Relaxed structures from a DFT study of these cases:
- MoO2Cl2 adsorbed on a full inhibitor layer of (dimethylamino)dimethyl(octyl)silane (bound by SiMe2(nOct)(NMe2) + H* → SiC10H23* + C2H7N; 2.7 per nm²) on amorphous Al2O3 with 7.2 OH per nm²
- the reaction O-[C10H23Si]* + MoO2Cl2 → O-MoOCl2(O[C10H23Si])* at a full inhibitor layer of (dimethylamino)dimethyl(octyl)silane (bound by SiMe2(nOct)(NMe2) + H* → SiC10H23* + C2H7N; 2.7 per nm²) on amorphous Al2O3 with 7.2 OH per nm²
- the reaction O-H* + MoO2Cl2 → O-MoO2Cl* + HCl at a full inhibitor layer of (dimethylamino)dimethyl(octyl)silane (bound by SiMe2(nOct)(NMe2) + H* → SiC10H23* + C2H7N; 2.7 per nm²) on amorphous Al2O3 with 7.2 OH per nm²
- MoO2Cl2 adsorbed on a full inhibitor layer of (dimethylamino)dimethyl(octyl)silane (bound by SiMe2(nOct)(NMe2) + H* → SiC10H23* + C2H7N; 2.7 per nm²), less one molecule per cell, on amorphous Al2O3 with 7.2 OH per nm²
- the reaction O-H* + MoO2Cl2 → O-MoO2Cl* + HCl at a full inhibitor layer of (dimethylamino)dimethyl(octyl)silane (bound by SiMe2(nOct)(NMe2) + H* → SiC10H23* + C2H7N; 2.7 per nm²), less one molecule per cell, on amorphous Al2O3 with 7.2 OH per nm²
- the reaction O-[C10H23Si]* + MoO2Cl2 → O-MoOCl2(O[C10H23Si])* at a full inhibitor layer of (dimethylamino)dimethyl(octyl)silane (bound by SiMe2(nOct)(NMe2) + H* → SiC10H23* + C2H7N; 2.7 per nm²), less one molecule per cell, on amorphous Al2O3 with 7.2 OH per nm²

They can include metastable forms and reference structures, such as a clean host or a free molecule. Learned potentials proposed many of the starting structures, and made any amorphous part.

A slab (Al36C30Cl2H80MoO63Si3), relaxed in r2SCAN+rVV10 with the first 52 atoms held:
215
Lattice="10.3634 0 0 -0.0736 10.699 0 0 0 35" pbc="T T F"
H 0.559 4.656 6
H 9.607 0.713 6.199
H 5.632 10.403 6.731
O 0.467 5.129 6.829
O 9.748 10.666 6.761
H 9.216 6.821 7.071
O 5.081 10.394 7.52
H 5.85 3.325 7.611
H 1.074 0.032 7.696
O 8.667 6.339 7.703
O 9.895 2.857 7.856
O 7.309 9.059 7.923
O 7.394 1.112 8.008
O 5.21 2.731 8.013
O 2.407 3.369 8.13
Al 9.449 4.684 8.081
Al 1.776 5.05 8.104
O 2.843 6.349 8.106
Al 8.641 10.293 8.097
O 1.708 0.529 8.281
Al 1.059 2.227 8.485
Al 5.694 1.061 8.626
O 7.882 4.029 8.639
O 9.609 8.793 8.656
Al 8.473 2.212 8.85
Al 5.698 9.097 8.78
Al 8.071 7.672 8.858
O 3.776 9.044 9.201
Al 3.864 3.176 9.336
O 0.419 4.942 9.326
O 9.387 0.712 9.424
Al 3.141 7.388 9.432
O 4.031 1.361 9.509
O 6.329 7.542 9.528
Al 2.936 10.63 9.5
O 5.972 10.427 9.972
Al 6.879 4.149 10.114
O 0.801 2.328 10.245
O 5.134 4.168 10.174
Al 10.305 8.272 10.16
O 1.593 7.613 10.329
O 9.011 7.104 10.36
O 7.605 2.534 10.503
O 2.728 4.054 10.619
Al 0.226 0.58 10.739
O 4.096 6.629 10.674
Al 0.954 4.024 10.781
O 1.936 10.629 10.955
O 7.274 5.504 11.122
Al 5.875 6.843 11.183
O 9.971 9.604 11.252
Al 4.009 4.947 11.604
Al 5.884 10.124 11.642
Al 8.888 5.93 11.699
O 10.051 4.543 11.951
Al 8.015 1.817 12.087
Al 1.995 7.274 12.089
O 9.742 1.322 12.218
O 6.376 8.453 12.19
O 4.384 10.526 12.508
O 6.886 0.557 12.573
O 2.469 5.647 12.556
O 5.237 5.967 12.613
O 0.276 7.436 12.679
Al 2.545 10.385 12.698
O 4.525 3.558 12.753
Al 10.087 9.131 12.898
O 2.735 8.533 13.086
O 7.64 3.12 13.184
O 2.302 1.417 13.321
O 8.613 5.933 13.507
O 0.869 10.222 13.547
Al 0.389 1.202 13.724
Al 3.494 2.58 13.802
Al 6.015 3.329 13.778
Al 9.667 4.36 13.807
Al 7.069 8.518 13.868
Al 5.334 0.234 14.046
O 8.82 8.626 13.977
Al 2.263 5.352 14.301
Al 5.136 6.139 14.315
O 0.293 2.911 14.352
O 5.063 1.911 14.496
O 0.544 5.511 14.524
Al 9.973 7.045 14.46
H 1.247 3.249 14.651
O 2.617 3.727 14.756
O 3.496 6.558 14.839
O 6.495 7.151 14.788
O 6.611 10.002 14.782
O 6.049 4.714 14.901
O 3.86 9.992 14.927
O 9.401 0.922 14.962
Al 2.856 8.309 14.975
Al 7.638 5.628 15.091
O 1.007 8.034 15.226
O 8.651 4.147 15.342
Al 8.02 10.672 15.681
Al 9.166 2.529 15.875
O 8.857 6.747 15.941
H 3.839 10.151 15.883
H 0.882 8.207 16.17
H 8.528 7.594 16.297
O 7.593 1.594 16.368
O 3.068 8.432 16.743
O 8.395 9.466 16.849
H 2.451 4.305 17.022
H 4.521 6.045 16.986
H 6.987 1.808 17.08
H 1.102 5.45 17.147
O 10.126 2.597 17.281
H 6.026 6.902 17.29
H 5.878 9.777 17.377
H 5.589 3.926 17.726
C 1.705 4.722 17.701
C 5.068 6.617 17.745
H 0.869 9.96 17.753
Si 4.05 8.189 18.016
H 7.079 4.772 18.116
H 0.764 8.227 18.134
C 5.141 9.713 18.182
H 4.517 10.616 18.17
Si 0.62 3.377 18.416
C 0.402 9.222 18.411
Si 8.912 9.352 18.406
C 6.117 4.447 18.539
H 2.232 5.256 18.495
H 2.431 1.692 18.572
H 8.47 6.917 18.602
C 5.316 5.686 18.931
H 9.18 0.975 19.129
H 5.684 9.718 19.131
H 9.044 4.695 19.216
C 8.205 7.81 19.175
H 7.509 0.472 19.253
C 1.699 2.11 19.27
H 4.67 2.236 19.295
H 7.12 7.855 19.259
C 8.536 0.145 19.443
H 7.129 2.743 19.398
H 4.358 5.383 19.362
H 0.787 9.405 19.416
H 1.105 1.277 19.654
C 6.372 3.48 19.694
C 9.879 4.182 19.707
H 5.855 6.209 19.73
C 3.211 8.047 19.682
H 2.443 7.275 19.753
H 0.517 6.066 19.988
H 2.775 8.998 19.994
H 2.251 2.54 20.106
C 5.119 2.745 20.158
H 8.604 7.68 20.185
H 9.426 3.404 20.331
H 3.993 7.795 20.405
H 4.368 3.467 20.501
H 6.821 4.028 20.534
C 0.28 5.176 20.584
H 3.692 0.474 20.775
H 6.135 1.01 20.923
H 1.253 4.76 20.885
C 8.655 10.549 20.941
H 9.487 9.845 21.09
C 5.371 1.722 21.258
H 7.77 10.028 21.329
H 9.956 1.524 21.419
H 8.247 1.841 21.632
H 8.925 6.022 21.573
C 4.124 0.946 21.665
C 9.024 1.083 21.784
C 9.912 5.623 21.844
H 0.61 7.489 21.93
H 3.364 1.644 22.034
H 5.793 2.223 22.14
O 4.178 5.767 22.063
O 6.303 7.415 22.073
H 5.072 9.865 22.355
H 9.721 4.754 22.486
C 0.341 6.672 22.613
H 0.834 2.663 22.745
C 4.333 10.585 22.719
H 1.295 6.232 22.936
Mo 5.41 6.363 23.03
H 3.429 10.03 22.985
C 9.149 0.767 23.268
H 2.864 4.042 23.327
H 9.742 10.604 23.392
H 9.08 7.783 23.481
H 4.806 0.332 23.634
H 8.17 0.452 23.65
Cl 6.719 4.668 23.711
H 1.39 1.397 23.821
C 0.764 2.3 23.777
C 9.982 7.255 23.819
H 0.887 8.986 23.939
H 9.044 2.806 23.972
C 9.685 1.925 24.107
C 2.788 3.698 24.361
H 3.434 2.822 24.465
H 9.637 6.445 24.474
H 0.728 4.264 24.648
C 0.499 8.211 24.614
C 1.343 3.358 24.706
Cl 4.528 7.495 24.76
H 3.182 4.484 25.01
H 1.38 7.667 24.978
H 9.623 1.663 25.169
H 9.261 9.388 25.43
H 1.279 3.008 25.742
C 10.161 8.877 25.79
H 1.022 10.664 25.837
H 9.817 8.106 26.488
C 0.697 9.869 26.514
H 1.595 9.377 26.896
H 0.189 10.339 27.358

A slab (Al36C30Cl2H80MoO63Si3), relaxed in r2SCAN+rVV10 with the first 52 atoms held:
215
Lattice="10.3634 0 0 -0.0736 10.699 0 0 0 35" pbc="T T F"
H 0.559 4.656 6
H 9.607 0.713 6.199
H 5.632 10.403 6.731
O 0.467 5.129 6.829
O 9.748 10.666 6.761
H 9.216 6.821 7.071
O 5.081 10.394 7.52
H 5.85 3.325 7.611
H 1.074 0.032 7.696
O 8.667 6.339 7.703
O 9.895 2.857 7.856
O 7.309 9.059 7.923
O 7.394 1.112 8.008
O 5.21 2.731 8.013
O 2.407 3.369 8.13
Al 9.449 4.684 8.081
Al 1.776 5.05 8.104
O 2.843 6.349 8.106
Al 8.641 10.293 8.097
O 1.708 0.529 8.281
Al 1.059 2.227 8.485
Al 5.694 1.061 8.626
O 7.882 4.029 8.639
O 9.609 8.793 8.656
Al 8.473 2.212 8.85
Al 5.698 9.097 8.78
Al 8.071 7.672 8.858
O 3.776 9.044 9.201
Al 3.864 3.176 9.336
O 0.419 4.942 9.326
O 9.387 0.712 9.424
Al 3.141 7.388 9.432
O 4.031 1.361 9.509
O 6.329 7.542 9.528
Al 2.936 10.63 9.5
O 5.972 10.427 9.972
Al 6.879 4.149 10.114
O 0.801 2.328 10.245
O 5.134 4.168 10.174
Al 10.305 8.272 10.16
O 1.593 7.613 10.329
O 9.011 7.104 10.36
O 7.605 2.534 10.503
O 2.728 4.054 10.619
Al 0.226 0.58 10.739
O 4.096 6.629 10.674
Al 0.954 4.024 10.781
O 1.936 10.629 10.955
O 7.274 5.504 11.122
Al 5.875 6.843 11.183
O 9.971 9.604 11.252
Al 4.009 4.947 11.604
Al 5.885 10.124 11.642
Al 8.888 5.93 11.699
O 10.051 4.544 11.95
Al 8.016 1.817 12.087
Al 1.995 7.274 12.089
O 9.742 1.321 12.219
O 6.377 8.453 12.189
O 4.385 10.527 12.508
O 6.886 0.558 12.572
O 2.469 5.647 12.557
O 5.237 5.967 12.613
O 0.277 7.437 12.679
Al 2.545 10.386 12.698
O 4.525 3.558 12.753
Al 10.087 9.131 12.898
O 2.735 8.534 13.086
O 7.641 3.121 13.183
O 2.302 1.417 13.322
O 8.614 5.933 13.507
O 0.87 10.221 13.547
Al 0.39 1.201 13.724
Al 3.494 2.581 13.803
Al 6.016 3.329 13.778
Al 9.666 4.36 13.807
Al 7.069 8.518 13.868
Al 5.334 0.235 14.046
O 8.82 8.626 13.976
Al 2.264 5.353 14.302
Al 5.136 6.14 14.315
O 0.293 2.912 14.351
O 5.064 1.911 14.496
O 0.544 5.51 14.524
Al 9.974 7.045 14.46
H 1.245 3.249 14.652
O 2.618 3.728 14.758
O 3.496 6.558 14.84
O 6.495 7.151 14.788
O 6.611 10.002 14.781
O 6.049 4.714 14.901
O 3.858 9.994 14.926
O 9.404 0.921 14.964
Al 2.857 8.31 14.975
Al 7.638 5.629 15.092
O 1.007 8.034 15.225
O 8.651 4.147 15.342
Al 8.021 10.671 15.681
Al 9.167 2.53 15.876
O 8.857 6.748 15.94
H 3.836 10.154 15.882
H 0.883 8.206 16.17
H 8.529 7.595 16.297
O 7.596 1.593 16.369
O 3.069 8.433 16.742
O 8.393 9.464 16.849
H 2.46 4.315 17.031
H 4.53 6.054 16.984
H 6.984 1.81 17.075
H 1.105 5.454 17.151
O 10.132 2.601 17.278
H 6.032 6.912 17.296
H 5.873 9.789 17.369
H 5.589 3.932 17.722
C 1.709 4.728 17.706
C 5.073 6.624 17.746
H 0.868 9.956 17.748
Si 4.051 8.195 18.015
H 7.08 4.777 18.113
H 0.766 8.224 18.135
C 5.14 9.722 18.177
H 4.514 10.623 18.171
Si 0.624 3.379 18.416
C 0.402 9.219 18.409
Si 8.912 9.35 18.405
C 6.118 4.451 18.536
H 2.23 5.262 18.505
H 2.432 1.691 18.573
H 8.457 6.917 18.597
C 5.317 5.69 18.93
H 9.186 0.972 19.129
H 5.688 9.726 19.124
H 7.514 0.474 19.247
H 9.048 4.699 19.209
C 8.206 7.81 19.177
C 1.7 2.111 19.27
H 4.649 2.265 19.301
H 7.121 7.859 19.276
C 8.538 0.143 19.441
H 7.121 2.737 19.382
H 4.358 5.387 19.358
H 0.786 9.406 19.414
H 1.104 1.28 19.656
C 6.373 3.48 19.687
C 9.877 4.179 19.704
H 5.853 6.21 19.733
C 3.213 8.056 19.682
H 2.449 7.28 19.757
H 0.513 6.061 20.016
H 2.773 9.006 19.989
H 2.253 2.541 20.106
C 5.118 2.757 20.162
H 8.617 7.673 20.181
H 9.415 3.398 20.316
H 3.997 7.812 20.406
H 4.384 3.483 20.528
H 6.836 4.022 20.524
C 0.267 5.166 20.6
H 3.673 0.497 20.77
H 6.124 0.999 20.89
H 1.235 4.746 20.913
C 8.65 10.547 20.939
H 9.481 9.844 21.093
C 5.374 1.716 21.246
H 7.763 10.026 21.323
H 9.947 1.524 21.426
H 8.235 1.839 21.625
H 8.893 5.998 21.565
C 4.124 0.95 21.659
C 9.012 1.082 21.784
C 9.876 5.601 21.85
H 3.377 1.651 22.05
H 0.571 7.466 21.97
H 5.814 2.201 22.127
O 4.124 5.782 22.059
O 6.281 7.394 22.068
H 5.065 9.849 22.311
H 9.677 4.725 22.482
C 0.285 6.646 22.643
C 4.334 10.569 22.693
H 0.816 2.657 22.764
H 1.23 6.207 22.99
Mo 5.363 6.364 23.026
H 3.429 10.017 22.958
C 9.125 0.769 23.27
H 2.823 4.062 23.354
H 9.719 10.607 23.402
H 9.002 7.758 23.467
H 4.818 0.297 23.612
H 8.144 0.452 23.642
Cl 6.639 4.653 23.733
C 0.732 2.305 23.799
C 9.893 7.226 23.831
H 1.359 1.404 23.862
H 9.009 2.809 23.965
H 0.809 8.944 23.995
C 9.65 1.93 24.111
C 2.741 3.721 24.389
H 3.391 2.849 24.502
H 9.524 6.413 24.471
C 1.295 3.375 24.724
H 0.674 4.276 24.652
Cl 4.491 7.522 24.745
C 0.387 8.175 24.657
H 3.127 4.513 25.037
H 1.248 7.625 25.057
H 9.574 1.67 25.174
H 9.131 9.373 25.401
H 1.224 3.034 25.763
C 10.008 8.852 25.8
H 0.899 10.616 25.894
H 9.624 8.088 26.485
C 0.523 9.836 26.561
H 1.39 9.332 26.996
H -0.02 10.324 27.372

A slab (Al36C30Cl2H80MoO63Si3), relaxed in r2SCAN+rVV10 with the first 52 atoms held:
215
Lattice="10.3634 0 0 -0.0736 10.699 0 0 0 35" pbc="T T F"
H 0.559 4.656 6
H 9.607 0.713 6.199
H 5.632 10.403 6.731
O 0.467 5.129 6.829
O 9.748 10.666 6.761
H 9.216 6.821 7.071
O 5.081 10.394 7.52
H 5.85 3.325 7.611
H 1.074 0.032 7.696
O 8.667 6.339 7.703
O 9.895 2.857 7.856
O 7.309 9.059 7.923
O 7.394 1.112 8.008
O 5.21 2.731 8.013
O 2.407 3.369 8.13
Al 9.449 4.684 8.081
Al 1.776 5.05 8.104
O 2.843 6.349 8.106
Al 8.641 10.293 8.097
O 1.708 0.529 8.281
Al 1.059 2.227 8.485
Al 5.694 1.061 8.626
O 7.882 4.029 8.639
O 9.609 8.793 8.656
Al 8.473 2.212 8.85
Al 5.698 9.097 8.78
Al 8.071 7.672 8.858
O 3.776 9.044 9.201
Al 3.864 3.176 9.336
O 0.419 4.942 9.326
O 9.387 0.712 9.424
Al 3.141 7.388 9.432
O 4.031 1.361 9.509
O 6.329 7.542 9.528
Al 2.936 10.63 9.5
O 5.972 10.427 9.972
Al 6.879 4.149 10.114
O 0.801 2.328 10.245
O 5.134 4.168 10.174
Al 10.305 8.272 10.16
O 1.593 7.613 10.329
O 9.011 7.104 10.36
O 7.605 2.534 10.503
O 2.728 4.054 10.619
Al 0.226 0.58 10.739
O 4.096 6.629 10.674
Al 0.954 4.024 10.781
O 1.936 10.629 10.955
O 7.274 5.504 11.122
Al 5.875 6.843 11.183
O 9.971 9.604 11.252
Al 4.009 4.947 11.604
Al 5.885 10.123 11.641
Al 8.889 5.93 11.699
O 10.052 4.545 11.951
Al 8.016 1.817 12.087
Al 1.995 7.274 12.09
O 9.742 1.321 12.219
O 6.379 8.453 12.189
O 4.384 10.527 12.507
O 6.884 0.558 12.573
O 2.469 5.647 12.557
O 5.237 5.967 12.614
O 0.275 7.435 12.679
Al 2.546 10.385 12.697
O 4.525 3.556 12.752
Al 10.087 9.131 12.897
O 2.733 8.533 13.085
O 7.64 3.119 13.185
O 2.303 1.417 13.322
O 8.613 5.933 13.508
O 0.87 10.221 13.545
Al 0.391 1.201 13.723
Al 3.494 2.581 13.804
Al 6.015 3.329 13.778
Al 9.669 4.362 13.808
Al 7.069 8.516 13.869
Al 5.337 0.234 14.044
O 8.821 8.628 13.979
O 0.293 2.911 14.349
Al 2.264 5.353 14.304
Al 5.134 6.139 14.316
O 5.064 1.909 14.496
O 0.545 5.51 14.526
Al 9.973 7.046 14.462
H 1.241 3.248 14.652
O 2.622 3.73 14.759
O 3.495 6.56 14.84
O 6.495 7.15 14.788
O 6.611 10 14.781
O 6.047 4.713 14.901
O 3.865 9.987 14.925
O 9.404 0.919 14.962
Al 2.856 8.312 14.974
Al 7.637 5.627 15.094
O 1.006 8.035 15.225
O 8.65 4.145 15.345
Al 8.024 10.665 15.678
Al 9.163 2.526 15.875
O 8.856 6.748 15.942
H 3.842 10.151 15.88
H 0.886 8.204 16.171
H 8.53 7.596 16.299
O 7.595 1.587 16.368
O 3.057 8.437 16.745
O 8.395 9.457 16.848
H 2.473 4.291 17.049
H 4.506 6.061 16.983
H 6.975 1.805 17.066
H 1.131 5.444 17.184
O 10.135 2.593 17.273
H 6.018 6.908 17.282
H 5.879 9.789 17.352
H 5.552 3.924 17.716
C 1.726 4.703 17.73
C 5.06 6.627 17.741
H 0.887 9.872 17.818
Si 4.048 8.205 18.012
H 7.053 4.761 18.085
H 0.698 8.134 18.141
H 4.509 10.636 18.122
C 5.138 9.737 18.154
Si 0.625 3.357 18.422
C 0.374 9.136 18.443
Si 8.891 9.335 18.411
C 6.094 4.443 18.521
H 2.251 5.22 18.538
H 2.42 1.657 18.577
H 8.363 6.917 18.613
C 5.307 5.689 18.922
H 9.205 0.96 19.124
H 5.674 9.762 19.106
H 7.524 0.491 19.232
H 9.071 4.715 19.181
C 8.135 7.819 19.187
C 1.685 2.073 19.273
H 4.639 2.242 19.304
H 7.052 7.899 19.283
C 8.543 0.144 19.436
H 7.103 2.732 19.37
H 4.348 5.392 19.357
H 0.742 9.27 19.462
H 1.083 1.24 19.646
C 6.355 3.476 19.675
C 9.864 4.159 19.696
H 5.854 6.203 19.721
C 3.228 8.082 19.689
H 2.472 7.3 19.781
H 2.784 9.033 19.988
H 2.235 2.491 20.118
H 0.562 5.993 20.087
C 5.103 2.753 20.158
H 8.541 7.677 20.192
H 9.357 3.377 20.271
H 4.025 7.854 20.404
H 4.363 3.482 20.509
H 6.819 4.023 20.508
C 0.246 5.102 20.644
H 3.649 0.512 20.848
H 6.101 1 20.913
C 8.636 10.555 20.938
H 1.175 4.637 21.004
H 9.462 9.849 21.105
C 5.364 1.734 21.262
H 7.742 10.04 21.313
H 9.939 1.524 21.448
H 8.847 5.982 21.519
H 8.224 1.854 21.604
C 4.112 0.995 21.716
C 8.991 1.092 21.784
C 9.803 5.556 21.855
O 3.978 5.697 22.007
H 0.535 7.396 22.037
H 3.376 1.718 22.087
H 5.823 2.236 22.124
O 6.091 7.366 22.091
H 5.04 9.909 22.43
H 9.546 4.686 22.474
C 0.195 6.581 22.692
H 0.759 2.687 22.831
C 4.322 10.653 22.789
Mo 5.161 6.32 23.019
H 1.11 6.118 23.087
H 3.413 10.123 23.086
C 9.06 0.779 23.273
H 8.889 7.718 23.428
H 9.649 10.616 23.424
H 2.759 4.079 23.5
H 8.067 0.464 23.616
H 4.821 0.415 23.686
Cl 6.456 4.653 23.796
C 9.753 7.176 23.839
H 1.276 1.415 23.922
C 0.651 2.317 23.858
H 8.922 2.817 23.973
C 9.561 1.939 24.132
H 0.682 8.878 24.061
C 2.65 3.715 24.525
H 9.343 6.37 24.462
H 3.291 2.835 24.632
H 0.577 4.274 24.744
Cl 4.19 7.474 24.685
C 0.216 8.119 24.704
C 1.194 3.37 24.815
H 9.459 1.673 25.191
H 3.025 4.488 25.202
H 1.046 7.559 25.153
H 8.934 9.337 25.352
H 1.095 3.01 25.846
C 9.785 8.814 25.802
H 0.684 10.569 25.94
H 9.361 8.059 26.475
C 0.268 9.799 26.597
H 1.108 9.293 27.081
H 10.051 10.302 27.373

A slab (Al36C30H80O61Si3), relaxed in r2SCAN+rVV10 with the first 52 atoms held:
210
Lattice="10.3634 0 0 -0.0736 10.699 0 0 0 35" pbc="T T F"
H 0.559 4.656 6
H 9.607 0.713 6.199
H 5.632 10.403 6.731
O 0.467 5.129 6.829
O 9.748 10.666 6.761
H 9.216 6.821 7.071
O 5.081 10.394 7.52
H 5.85 3.325 7.611
H 1.074 0.032 7.696
O 8.667 6.339 7.703
O 9.895 2.857 7.856
O 7.309 9.059 7.923
O 7.394 1.112 8.008
O 5.21 2.731 8.013
O 2.407 3.369 8.13
Al 9.449 4.684 8.081
Al 1.776 5.05 8.104
O 2.843 6.349 8.106
Al 8.641 10.293 8.097
O 1.708 0.529 8.281
Al 1.059 2.227 8.485
Al 5.694 1.061 8.626
O 7.882 4.029 8.639
O 9.609 8.793 8.656
Al 8.473 2.212 8.85
Al 5.698 9.097 8.78
Al 8.071 7.672 8.858
O 3.776 9.044 9.201
Al 3.864 3.176 9.336
O 0.419 4.942 9.326
O 9.387 0.712 9.424
Al 3.141 7.388 9.432
O 4.031 1.361 9.509
O 6.329 7.542 9.528
Al 2.936 10.63 9.5
O 5.972 10.427 9.972
Al 6.879 4.149 10.114
O 0.801 2.328 10.245
O 5.134 4.168 10.174
Al 10.305 8.272 10.16
O 1.593 7.613 10.329
O 9.011 7.104 10.36
O 7.605 2.534 10.503
O 2.728 4.054 10.619
Al 0.226 0.58 10.739
O 4.096 6.629 10.674
Al 0.954 4.024 10.781
O 1.936 10.629 10.955
O 7.274 5.504 11.122
Al 5.875 6.843 11.183
O 9.971 9.604 11.252
Al 4.009 4.947 11.604
Al 5.885 10.124 11.643
Al 8.888 5.93 11.699
O 10.05 4.543 11.95
Al 8.016 1.817 12.086
Al 1.994 7.274 12.089
O 9.743 1.321 12.218
O 6.377 8.452 12.19
O 4.385 10.524 12.511
O 6.889 0.556 12.572
O 2.469 5.648 12.555
O 5.237 5.966 12.614
O 0.275 7.436 12.678
Al 2.544 10.383 12.698
O 4.528 3.557 12.751
Al 10.085 9.13 12.897
O 2.732 8.533 13.088
O 7.643 3.12 13.185
O 2.302 1.415 13.321
O 8.612 5.933 13.507
O 0.868 10.221 13.547
Al 0.39 1.201 13.724
Al 3.495 2.578 13.798
Al 6.017 3.327 13.778
Al 9.664 4.358 13.805
Al 7.068 8.516 13.869
Al 5.332 0.231 14.05
O 8.819 8.625 13.976
Al 2.262 5.352 14.3
Al 5.135 6.138 14.316
O 0.293 2.911 14.351
O 5.063 1.909 14.496
O 0.543 5.509 14.519
Al 9.972 7.044 14.459
H 1.246 3.249 14.647
O 2.619 3.727 14.75
O 3.495 6.556 14.84
O 6.494 7.15 14.791
O 6.61 10 14.782
O 6.049 4.713 14.901
O 3.859 9.988 14.932
O 9.403 0.922 14.963
Al 2.855 8.307 14.978
Al 7.637 5.628 15.093
O 1.005 8.032 15.225
O 8.651 4.147 15.342
Al 8.021 10.672 15.678
Al 9.163 2.53 15.877
O 8.857 6.747 15.941
H 3.841 10.145 15.888
H 0.884 8.197 16.17
H 8.53 7.595 16.299
O 7.591 1.593 16.366
O 3.06 8.424 16.747
O 8.396 9.468 16.849
H 2.43 4.297 16.98
H 4.498 6.029 17.005
H 6.994 1.803 17.087
H 1.092 5.457 17.099
O 10.115 2.605 17.288
H 6.008 6.876 17.303
H 5.901 9.732 17.39
H 5.578 3.918 17.736
C 1.696 4.734 17.659
C 5.048 6.601 17.761
H 0.868 9.951 17.802
Si 4.039 8.181 18.022
H 7.06 4.775 18.123
H 0.736 8.212 18.148
H 4.514 10.607 18.089
C 5.135 9.705 18.168
Si 0.609 3.409 18.408
H 2.237 5.279 18.436
C 0.383 9.206 18.439
Si 8.896 9.365 18.413
C 6.105 4.438 18.549
H 2.468 1.785 18.602
H 8.414 6.935 18.646
C 5.296 5.67 18.949
H 9.156 1.004 19.077
H 5.639 9.757 19.136
H 9.021 4.734 19.176
C 8.15 7.846 19.191
H 7.063 7.909 19.239
H 7.496 0.484 19.257
C 1.693 2.158 19.28
H 4.713 2.176 19.277
C 8.531 0.174 19.428
H 7.148 2.748 19.394
H 4.336 5.359 19.372
H 0.756 9.364 19.453
H 1.116 1.294 19.617
C 6.375 3.465 19.696
C 9.873 4.261 19.677
H 2.413 7.279 19.731
C 3.193 8.041 19.685
H 0.452 6.188 19.833
H 5.828 6.189 19.755
H 2.759 8.991 19.999
H 2.198 2.581 20.15
C 5.135 2.7 20.145
H 8.523 7.732 20.212
H 9.446 3.516 20.354
H 3.956 7.774 20.425
H 4.36 3.403 20.472
H 6.806 4.015 20.544
C 0.282 5.316 20.476
H 3.82 0.348 20.689
H 1.286 4.944 20.73
C 8.694 10.623 20.929
H 6.209 1.022 20.958
H 9.531 9.925 21.076
H 9.985 1.63 21.276
C 5.393 1.69 21.256
H 7.821 10.118 21.361
C 4.171 0.847 21.599
H 8.287 1.925 21.585
H 8.973 6.15 21.554
C 9.088 1.188 21.716
H 0.617 7.692 21.71
C 9.986 5.789 21.765
H 3.353 1.502 21.914
H 5.745 2.213 22.155
H 0.898 2.851 22.418
H 9.867 4.939 22.449
C 0.449 6.882 22.432
H 5.176 9.831 22.375
H 2.919 4.327 22.721
H 1.446 6.481 22.658
C 4.373 10.509 22.679
H 3.49 9.901 22.889
C 9.32 0.938 23.2
H 10.006 0.09 23.311
H 1.578 1.635 23.479
C 0.936 2.526 23.465
H 9.271 7.979 23.465
H 4.755 0.286 23.614
H 1.092 9.224 23.646
H 8.377 0.631 23.668
C 10.215 7.471 23.702
H 9.23 2.999 23.843
H 3.649 3.138 23.798
C 2.974 3.997 23.763
C 9.903 2.139 23.944
C 1.592 3.626 24.288
H 0.948 4.513 24.287
H 3.427 4.803 24.343
H 9.962 6.667 24.404
C 0.804 8.453 24.373
H 1.735 7.932 24.633
H 9.949 1.91 25.015
H 1.666 3.305 25.333
H 9.659 9.619 25.364
H 1.514 0.227 25.485
C 0.241 9.126 25.617
C 1.206 10.144 26.212
H -0.003 8.362 26.363
H 2.148 9.67 26.498
H 0.791 10.626 27.099
